{"compound": "C-substituted anatase TiO2 (1 C on Ti sites per 8 formula units)", "system": "P1, zero stress", "method": "r²SCAN+rVV10", "remark": "not checked against measurements", "average bond length dav of Ti [Å]": 1.916, "ECN of Ti": 5.2, "average bond length dav of C [Å]": 1.284, "ECN of C": 3}
{"compound": "gas-phase oxidative addition Ir(C2H4)Cp + CH3CH2I → Ir(C2H4)(C2H5)CpI", "method": "transition-state theory with Eckart tunneling on ωB97M-V//ωB97X-D3(BJ)", "remark": "this method missed its lab check on rates; may be far slower at low pressure; backside and radical paths weren't searched", "high-pressure-limit log₁₀(reaction efficiency per collision) at 100 °C": -8.3, "high-pressure-limit log₁₀(reaction efficiency per collision) at 200 °C": -7.8, "high-pressure-limit log₁₀(reaction efficiency per collision) at 300 °C": -7.4, "high-pressure-limit log₁₀(reaction efficiency per collision) at 400 °C": -7.2}
{"compound": "adsorbate-free amorphous HfO2", "system": "etch step CHF3(g) → CF2 (near the surface, with no covalent bond to it) + F (on 1 Hf) + H (on 1 O) (CHF3 breaking its C-F bond), A = 1.19 nm² per surface cell", "method": "RPBE//r²SCAN+rVV10", "remark": "not checked against measurements; one patch of a glass that a learned potential made", "pre-reaction adsorption energy, negative for a bound state [eV]": -0.16, "reaction energy with the separated reactants as the zero of energy [eV]": 0.10}
{"compound": "clean Si0.25Ge0.75(001)-2×1", "system": "band of the rock of SiH3 bonded to Si (2 modes per cell) at the reacting site after the step Si2H6(g) → Si2H5* + H* (at the two atoms of one dimer (bare Si and bare Si)), A_cell = 2.5 nm²", "method": "r²SCAN+rVV10", "remark": "the product may have lower forms", "ω_harm (intensity-weighted mean) [cm⁻¹]": 511, "harmonic frequency of the deuterated isotopologue (D replacing H) [cm⁻¹]": 406}
{"compound": "vacancy-compensated Ca-doped Pca2₁ HfO2, Ca on 3.12% of cation sites and vacancies on 1.56% of O sites", "system": "(111) epitaxial film, biaxial strain of -1%, alloy modelled by one Hf31CaO63 SQS, spatially uniform switching via a tetragonal structure", "method": "LDA", "remark": "the same calculation in r2SCAN+rVV10 missed its lab check; real films switch at far lower fields", "forward intrinsic coercive field (maximum-slope estimate from the switching path) [MV/cm]": 14.3, "intrinsic coercive field from max. dE/dP along the path, backward switching [MV/cm]": 12.4}
{"compound": "amorphous oxide of In and Ga in the atomic ratio 1:1", "system": "O atom (bonded to 2 In and 1 Ga at 1.83 to 2.21 Å), quenched sample no. 3, free of defects", "method": "LAK on r²SCAN geometries", "remark": "such values missed their lab check; a learned potential made the glass", "¹⁷O quadrupole coupling C_Q (eQV_zz/h) [MHz]": 4.19}
{"compound": "gaseous ReO2⁻", "system": "triplet, anion of: rhenium dioxide", "method": "ωB97X-D3(BJ)", "harmonic wavenumber of normal mode 1 of 3 in order of increasing frequency [cm⁻¹]": 221, "harmonic wavenumber of normal mode 2 of 3 in order of increasing frequency [cm⁻¹]": 934, "harmonic wavenumber of normal mode 3 of 3 in order of increasing frequency [cm⁻¹]": 1011}
{"compound": "Pb2ZrTiO6", "space_group": "R3m", "system": "Sb on Ti's site, with the pure elements as reservoirs", "method": "HSE06", "remark": "a hybrid suits this metal reservoir poorly; not checked against measurements", "defect formation energy at mid-gap [eV]": 5.29, "lowest-formation-energy charge state at midgap [e]": 1, "formation energy at the VBM for charge state +1 [eV]": 3.32}
{"compound": "a-InGaZnO (In:Ga:Zn = 3:1:2)", "system": "Ga atom (bonded to 4 O; 3.59 Å from the defect) at interstitial H (charge +1; as a hydroxyl; nearest metals In at 2.6 Å, In at 2.7 Å, Ga at 2.9 Å, In at 3.0 Å and Ga at 3.1 Å)", "method": "r2SCAN", "remark": "such values missed their lab check; a learned potential made the glass", "⁷¹Ga quadrupolar coupling constant C_Q [MHz]": 10.7, "asymmetry ηQ of the quadrupole coupling tensor": 0.85}
{"compound": "surface reaction Ta(HBr)(NH)Br* → Ta(NH)Br* + HBr* on the N termination of ε-phase TaN(10-11)", "method": "optB88-vdW//rev-vdW-DF2", "remark": "the same calculation in rev-vdW-DF2 missed its lab check; the saddle is mainly another motion than the bond's breaking; further bonds break past the saddle", "forward activation barrier from the adsorbed reactant [eV]": 0.47}
{"compound": "amorphous oxide of In and Ga in the atomic ratio 2:1", "system": "O atom (of a hydroxyl; neighbours Ga at 1.91 Å (which has 5 O), In at 2.32 Å (6 O); H at 0.973 Å; 0.97 Å from the defect) at interstitial H (charge +1; as a hydroxyl; nearest metals Ga at 2.4 Å, In at 2.7 Å, Ga at 2.8 Å, Ga at 3.0 Å and In at 3.2 Å)", "method": "r²SCAN ΔSCF", "remark": "a learned potential made the glass; without the cell's charged background, about 0.2 eV higher per unit of positive charge", "EB(O 1s) − ⟨EB(O 1s, defect-free film)⟩ [eV]": 1.21}
{"compound": "Si3Ge (P-4m2) with C on 12.5% of the Ge sites (1.5×10²¹ cm⁻³)", "system": "ordered alloy, periodic array of neutral dopants, at the undoped r2SCAN lattice, no spin-orbit coupling", "method": "LAK on r²SCAN geometries", "remark": "the same calculation in HSE06 missed its lab check", "calculated doped-minus-undoped band gap difference using the host-like band edges [eV]": -0.007}
{"compound": "gaseous Si(vinyl)4⁺", "system": "doublet, rearranged, cation of: tetravinylsilane", "method": "ωB97X-D3(BJ)", "ZPVE [eV]": 4.727}
{"compound": "amorphous In-Ga-Zn oxide (In:Ga:Zn = 1:4:1)", "system": "O atom (neighbours Ga at 1.95 Å (which has 3 O), Ga at 1.96 Å (4 O), In at 2.20 Å (5 O), Zn at 2.20 Å (5 O); 2.54 Å from the defect) at an O vacancy (charge +1; the missing O was bonded to 1 In, 2 Ga and 1 Zn; nearest metals Ga at 1.7 Å, Zn at 2.0 Å, Ga at 2.3 Å, In at 2.4 Å and Ga at 3.5 Å)", "method": "r2SCAN", "remark": "not checked against measurements; a learned potential made the glass; this form is never the stable one in HSE06", "isotropic hyperfine interaction constant of the ¹⁷O nucleus [MHz]": -55.0, "principal ¹⁷O hyperfine coupling constant of smallest magnitude [MHz]": -43.5, "intermediate-magnitude principal component of the oxygen-17 hyperfine interaction [MHz]": -43.6, "principal value of A(¹⁷O) with the largest magnitude [MHz]": -77.8}
{"compound": "MnP-type NiSi(010) / 4 atomic planes of bcc Ta(110) / MnP-type NiSi(010) junction", "system": "stack listed bottom to top, 3:11:3 surface unit cells, maximum strain 1.1%, twist between close-packed rows of successive crystals 7° then 7°", "method": "RPBE", "remark": "the same calculation in r2SCAN missed its lab check; an idealized interface; a lower structure may exist", "work of adhesion per unit area between tantalum and the upper NiSi crystal [J/m2]": 3.56}
{"compound": "Li/1T-PtS2 monolayer with one upper-face S monovacancy (one Li atom, no substrate)", "method": "HSE06+rVV10 on r²SCAN+rVV10 geometries", "remark": "the same calculation in r2SCAN+rVV10 missed its lab check", "depth of the deepest binding site below the free-atom energy (positive if bound) [eV]": 3.05, "energy of the transition state for crossing the sheet, with the free atom as zero [eV]": -1.18, "energy of the lowest-energy site referenced to the adatom on the pristine sheet [eV]": -0.95, "ETS for penetration vs. adatom on the pristine sheet [eV]": 0.92}
{"compound": "pristine CoSi2(111) terminated by a complete Si–Co–Si triple layer", "system": "C atom (bonded to 3 H and C) of intact adsorbed EtOH, adsorbed at an areal density of 0.91/nm²", "method": "r²SCAN+rVV10", "C–H bond length [Å]": 1.09, "d_C-C [Å]": 1.50, "height z (z = 0 at the top heavy atom of the adsorbate-free surface) [Å]": 3.4}
{"compound": "gas-phase ZnH(OH) fragmentation yielding ZnH and OH", "method": "ωB97M-V//ωB97X-D3(BJ)", "remark": "not checked against measurements", "BDE(0 K) [eV]": 4.34}
{"compound": "Mo(NH3)Br2(ads) on β-Mo2N(001) (Mo/N-term.)", "method": "optB88-vdW//rev-vdW-DF2", "remark": "the same calculation in rev-vdW-DF2 missed its lab check; some starts fell apart, so it may be short-lived", "formation energy relative to Mo(s), HBr(g), NH3(g) and H2(g) [eV]": -4.33}
{"compound": "lutetium-doped wurtzite Ga0.75Sc0.25N (12.5% of cation sites)", "system": "stress-free, Ga30Sc12Lu6N48 SQS supercell, one configuration, monodomain", "method": "r²SCAN+rVV10", "remark": "not checked against measurements", "piezoelectric coefficient e33 [C m⁻²]": 2.23, "piezoelectric coefficient e31 [C m⁻²]": -0.63, "piezoelectric coefficient e15 [C m⁻²]": -0.23, "clamped-film piezoelectric coefficient e31,f [C m⁻²]": -2.04}
{"compound": "gas-phase dissociative electron attachment e⁻ + nPrCOOH → CH2C(O)OH + C2H5⁻", "system": "parent molecule: butyric acid", "method": "ωB97M-V//ωB97X-D3(BJ)", "remark": "not checked against measurements", "thermochemical threshold Eth(0 K) [eV]": 3.86}
{"compound": "the reaction MoO2Cl* → MoOCl* + O* on Si-terminated Mo3Si(110)", "method": "harmonic transition-state theory on RPBE//rev-vdW-DF2", "remark": "the barrier may be far too high, as the path may not begin at the reactant's lowest pose", "decadic logarithm of the forward rate coefficient in s⁻¹ at 200 °C": 2.6, "decadic logarithm of the forward rate coefficient in s⁻¹ at 300 °C": 4.4, "decadic logarithm of the forward rate coefficient in s⁻¹ at 400 °C": 5.7, "log10 of the reverse rate constant in s⁻¹ at 300 °C, per site at unit coverages": 5.7}
{"compound": "Pt(111) with one Pt atom 4.6 Å below the surface replaced by Al", "method": "r²SCAN+rVV10 on rescaled rev-vdW-DF2 geometries", "remark": "the same calculation in rev-vdW-DF2 missed its lab check on pure metals", "Al_Pt defect formation energy with chemical potentials from solid Al and solid Pt [eV]": -3.06}
{"compound": "pristine Cu(111)", "system": "reacted HO2 (split into OH (on Cu) and O (on Cu)), adsorbed at an areal density of 1.14/nm²", "method": "r²SCAN on r²SCAN+rVV10 geometries", "remark": "other products may be lower", "work function with the adsorbate present [eV]": 4.65}
{"compound": "gaseous cyclo[C(CH(CH3)2)CH2CH2C(CH3)CHCH]", "system": "10 Pa mixed with 100 Pa of N2", "method": "unimolecular rate theory on PBE0-D3(BJ)", "remark": "the same calculation in ωB97M-V missed its lab check on main-group rates; faster routes may be missing", "log10 of an upper bound on the total one-step unimolecular decomposition rate in s⁻¹ at 100 °C": -17.6, "log10 of an upper bound on the total one-step unimolecular decomposition rate in s⁻¹ at 200 °C": -9.8, "log10 of an upper bound on the total one-step unimolecular decomposition rate in s⁻¹ at 300 °C": -4.7, "log10 of an upper bound on the total one-step unimolecular decomposition rate in s⁻¹ at 400 °C": -1.1, "temperature where the upper bound to the summed rate of one-step unimolecular decomposition pathways equals 0.01 s⁻¹ [°C]": 370}
{"compound": "InGaZnO4 with an amorphous structure", "system": "O atom (neighbours Ga at 1.93 Å (which has 4 O), In at 2.16 Å (5 O), In at 2.17 Å (6 O), In at 2.34 Å (6 O); 2.5 Å from the defect) at an O vacancy (charge 0; the missing O was bonded to 3 In and 1 Ga; nearest metals In at 1.8 Å, In at 2.0 Å, In at 2.2 Å, Ga at 2.4 Å and Ga at 3.3 Å), broadening width 1 eV, energies corrected to reproduce the experimental peak in ZnO", "method": "r²SCAN with half a core hole", "remark": "such values missed their lab check; a learned potential made the glass", "oxygen K-edge XAS onset (0.25 Mb cross-section threshold) [eV]": 531.66, "O K-edge XAS intensity-weighted average energy (IWAE, 528–548 eV) [eV]": 538.64, "oxygen K-edge absorption peak energy (1st of 3 peaks) [eV]": 534.4, "absorption peak position E_peak at the O K edge (peak 2 of 3) [eV]": 538.4, "energy position of peak 3 of 3 in the O K-edge absorption spectrum [eV]": 539.9}
{"compound": "3R-MoS2", "space_group": "R3m", "system": "Sn_Mo defect", "method": "G₀W₀@r²SCAN + r²SCAN+rVV10 relaxation energies", "remark": "not converged with the cell's size; not checked against measurements", "(-1/-2) defect level above the top of the valence band [eV]": 0.88}
{"compound": "gas-phase reaction Zr(GeH3)Cl3 → ZrCl3 + GeH3", "method": "PBE0-D3(BJ)", "remark": "not checked against measurements", "BDE_298 [kJ mol⁻¹]": 223.9, "reaction entropy change at 298 K, 1 bar [J/(mol K)]": 155}
{"compound": "the reaction cyclo[C(CH3)(O)CHCHCHCH]* → (MeCp)* + O* on Ir(111)", "method": "RPBE//rev-vdW-DF2", "remark": "not checked against measurements", "ΔrE for separately adsorbed species [eV]": -0.28}
{"compound": "the gas-phase dissociation 1-C4F8 → CF3CFCFCF2 + F", "system": "parent molecule: octafluoro-1-butene", "method": "r²SCAN-D4//ωB97X-D3(BJ)", "remark": "not checked against measurements", "BDE(0 K) [eV]": 4.29}
{"compound": "C2 adsorbed on Ni(111)", "method": "optB88-vdW//rev-vdW-DF2", "remark": "the same calculation in rev-vdW-DF2 missed its lab check", "formation energy ΔEf with respect to gaseous CH4 and H2 [eV]": 3.64}
{"compound": "dual cation-doped m-Hf0.5Zr0.5O2 (P21/c) with Al on 12.5% and Ti on 6.25% of cation sites and charge-compensating vacancies on 3.12% of O sites", "system": "fully relaxed Hf13Zr13Al4Ti2O62 supercell, one special quasi-random structure", "method": "r²SCAN+rVV10", "mean net Bader charge of Al [e]": 2.59, "mean net Bader charge of Hf [e]": 2.72, "mean net Bader charge of Zr [e]": 2.67, "mean net Bader charge of Ti [e]": 2.35, "mean net Bader charge of O [e]": -1.37}